Simulation summary

A silicon–gallium defect pair (SiAl–GaAl) in wurtzite aluminum nitride (space group P6$_3$mc, no. 186) (Cs geometry, charge q = -1) was studied in PBEsol at r²SCAN's lattice, where its d$_{min}$(Si–N) at the defect (72-atom host supercell, 1 k-point) equals 1.700 Å.
gaseous Ti(CH3)(NH2)Cp2 was studied in ωB97X-D3(BJ), where its permanent electric dipole moment (μ) equals 1.26 D.
Within DD-PBE0 on HSE06 geometries, C on O's site next to W on Hf's site in HfZrO4 (space group Pc) (polar orthorhombic phase, Hf and Zr in alternate (001) planes, charge -1, spin 1/2, on the O site with 1 Hf and 2 Zr at a mean 2.11 Å, about C1 symmetry, nucleus: Hf with 7 O at 2.03 to 2.28 Å, 3.75 Å from the atom with the most spin) (remark: hardly checked against measurements for such a metal; the isotropic part lacks core polarization) is found to have an isotropic hyperfine coupling constant of ¹⁷⁷Hf of 2.50 MHz and an axial part (A∥ − A$_{iso}$)/2 of the ¹⁷⁷Hf hyperfine tensor of 0.37 MHz.
trisilylamine adsorbed on bare bixbyite Y2O3(111) (molecular adsorption, coverage 0.52 nm⁻²) was studied in r²SCAN+rVV10 (remark: at best metastable, as a reacted form is lower in r2SCAN+rVV10), where its d$_{min}$(Si_ads-Y_surf) equals 3.35 Å, its d$_{min}$(H_ads-Y_surf) equals 2.25 Å, its d$_{min}$(Si_ads-O_surf) equals 1.69 Å, its largest Δr(Si–H) upon adsorption equals 0.212 Å and its largest Δr(Si–N) upon adsorption equals 0.111 Å.
Within DFT-r2SCAN, a Ga atom (bonded to 4 O; 3.06 Å from the defect) at an O vacancy holding two H (charge +2; as one H on metal and a hydroxyl; the missing O was bonded to 2 Ga and 1 Zn; nearest metals Ga at 1.8 Å, Ga at 2.1 Å, Zn at 2.5 Å, Ga at 2.9 Å and Ga at 3.1 Å) in amorphous oxide of Ga and Zn in the atomic ratio 5:1 (remark: not checked against measurements; a learned potential made the glass; without the cell's charged background, about 0.2 eV higher per unit of positive charge; with the core hole its sign may differ) is found to have an initial-state Ga 1s binding energy relative to the average for gallium in the defect-free film of 0.06 eV and a Ga 1s BE shift (initial state only, same atom, defective minus pristine) of 0.07 eV.
Within BEEF-vdW on rev-vdW-DF2 geometries, an ordered monolayer of the amine C6H7N (R-NH2 → RNH2*, R = phenyl) on unmodified ZrO$_2$($\bar{1}$11) in the monoclinic phase (surface density 4.51 molecules per nm², 2 in each cell) (remark: not checked against measurements) is found to have a reaction energy per molecule relative to the uncoated surface and gas-phase molecules (negative = favorable) of -0.77 eV.
Within DFT-HSE06, a vacancy–sulfur defect pair (VSi–SC) in 4H-silicon carbide (4H polytype, charge +1, spin 3/2, on the hexagonal site of Si and the quasi-cubic site of C, about Cs symmetry, nucleus: C with 4 Si at 1.88 to 1.89 Å, 2.91 Å from the atom with the most spin, mean of 2 alike) (remark: a state with opposed spins is lower; the ground state is unsure) is found to have a principal ¹³C hyperfine coupling constant of smallest magnitude of 4.57 MHz, a middle principal component of the carbon-13 HFC tensor (ordered by magnitude) of 4.68 MHz, a principal ¹³C hyperfine coupling constant of largest magnitude of 9.97 MHz and a core-polarization contribution to the ¹³C isotropic hyperfine coupling constant of -1.76 MHz.
the reaction 2 Ni(acac)2(g) + 13/2 [AlH(CH3)2]2(g) → Ni2Al3(s) + 4 Al(acac)(CH3)2(g) + 6 Al(CH3)3(g) + 13/2 H2(g) (acac: acetylacetonate) was studied in optB88-vdW//rev-vdW-DF2 (remark: this method missed its lab check, putting depositions too far uphill), where its electronic reaction energy ΔE$_r$ equals -7.36 eV, its Gibbs free energy of reaction at 200 °C and 1 bar partial pressure of each gas equals -12.99 eV, its Gibbs free energy of reaction at 300 °C and 1 bar partial pressure of each gas equals -14.06 eV and its Gibbs free energy of reaction at 400 °C and 1 bar partial pressure of each gas equals -15.14 eV.